Computed values

Formula	Case	Functional	Remark	Result
model SiOCH: methylated a-SiO$_2$, 2.8 Si-CH$_3$ nm⁻², 1.4 OH nm⁻²	reaction O-H* + RuCpEt(CO)2 → O-RuEt(CO)2* + CpH (RuCpEt(CO)2 = dicarbonyl(cyclopentadienyl)(ethyl)ruthenium), 1.45 nm² cell	rev-vdW-DF2//r2SCAN+rVV10	not checked against measurements; one patch of a glass that a learned potential made; the slab may have a lower form	energy of the adsorbed products relative to the separated reactants 0.25 eV; reaction energy between isolated reactants and isolated products 1.18 eV; E$_{des}$ of the gaseous product 0.92 eV
hydroxylated monoclinic HfO2(-111), with 2.3 terminal OH and 2.3 bridging OH per nm²	reaction O-H* + SiH3(NSi2H6) → O-SiH3* + disilazane (first ligand exchange), 1.31 nm² cell	r2SCAN+rVV10	not checked against measurements; other bonds change too	energy of the separated products relative to the separated reactants -0.55 eV; reaction energy excluding product desorption (separated reactants to adsorbed products) -1.02 eV; desorption energy of the gas-phase product 0.47 eV
the reaction Al(C2H5)(Cp)* → Al(C2H5)* + (Cp)* on Al/Ir-terminated IrAl(110)	-	rev-vdW-DF2	this method puts whole depositions too far uphill	reaction energy for separately adsorbed reactants and products 0.18 eV
conversion of adsorbed RuO$_3$(OH) and adsorbed hydrogen into adsorbed RuO$_3$ and adsorbed H$_2$O on Ru(10$\bar{1}$5)	-	RPBE//rev-vdW-DF2	this method puts whole depositions too far uphill	reaction energy for separately adsorbed reactants and products -0.08 eV
reaction CH* → C* + H* on Ni/Si-terminated NiSi(111) precovered with 7.8 Si per nm²	1.16 nm² cell	r2SCAN+rVV10//rev-vdW-DF2	not checked against measurements; the surface itself rearranges	reaction energy for separately adsorbed reactants and products 0.47 eV
dissociation of adsorbed SiH$_3$CH$_3$ into adsorbed CH$_3$ and SiH$_3$ on the Si-terminated NiSi$_2$(111) surface	-	optB88-vdW//rev-vdW-DF2	not checked against measurements	reaction energy for separately adsorbed reactants and products -0.84 eV
the reaction cyclo[CH(O)CHCHCHCHCH]* + O* → cyclo[CCHCHCH(O)CHCH]* + OH* on Mo(110)	-	RPBE//rev-vdW-DF2	not checked against measurements	reaction energy for separately adsorbed reactants and products 1.24 eV
SiOC(CF$_3$)(CHC(CF$_3$)(O))* → hfac* + Si* on the Rh(111) surface	hfac: hexafluoroacetylacetonate	rev-vdW-DF2	not checked against measurements	reaction energy for separately adsorbed reactants and products 0.31 eV
clean copper (100) surface	reaction Hf(NEtMe)4 → C12H31HfN4* + H* (by C-H scission; Hf(NEtMe)4 = tetrakis(ethylmethylamido)hafnium), 1.01 nm² cell	optB88-vdW//r2SCAN+rVV10	not checked against measurements	annealed-surface reaction energy, separated reactants to adsorbed products -1.34 eV
clean GaN(10$\bar{1}$0)	reaction Hf(NMe2)4 → Hf(NMe2)3* + NMe2* (dissociative adsorption), 0.99 nm² cell	HSE06-D3(BJ)//r2SCAN+rVV10	not checked against measurements; other bonds change too	reaction energy relative to the separated reactants -4.55 eV
SiBr$_2$I_ads → SiBr$_2$_ads + I_ads on silicon-terminated NbSi$_2$(10$\bar{1}$2)	-	rev-vdW-DF2	not checked against measurements	reaction energy for separately adsorbed reactants and products -0.43 eV
elementary step *Ti(NH$_2$)F$_3$ → *Ti(HF)(NH)F$_2$ on the N/Ti-terminated (100) surface of TiN	-	r2SCAN+rVV10//rev-vdW-DF2	this method puts whole depositions too far uphill	reaction energy for separately adsorbed reactants and products 2.66 eV
Cu2O(100) with 5.6 bridging OH per nm² (a model of copper's native oxide), carrying the product of Mo(CO)6 → Mo(CO)5* + CO	reaction Mo(CO)5* + H2 → Mo(CO)4(H2)* + CO, 1.43 nm² cell	optB88-vdW//r2SCAN+rVV10	not checked against measurements	energy of the adsorbed products relative to the separated reactants 0.90 eV; reaction energy between isolated reactants and isolated products 1.20 eV; E$_{des}$ of the gaseous product 0.30 eV
otherwise H-covered 4H-SiC(0001) with bilayer steps	reaction F* + H* → HF(g) (recombinative desorption) at an atom of a step's edge and a top atom bonded to it (C-F and Si-H), 2.62 nm² cell	r2SCAN+rVV10	not checked against measurements	E$_{rxn}$ to fully separated products 1.44 eV; E$_{rxn}$, adsorbed final state, no desorption 0.82 eV; desorption energy of the gas-phase product 0.61 eV
the reaction Ti(Cp)* → Ti* + (Cp)* on Si-terminated C49-TiSi2(021) (axes a < c < b)	-	r2SCAN+rVV10//rev-vdW-DF2	this method puts whole depositions too far uphill	reaction energy for separately adsorbed reactants and products 2.03 eV
the reaction SiClI* → SiI* + Cl* on Si-terminated IrSi(011) (axes b < a < c)	-	optB88-vdW//rev-vdW-DF2	not checked against measurements; an adsorbate has partly split	reaction energy for separately adsorbed reactants and products 0.02 eV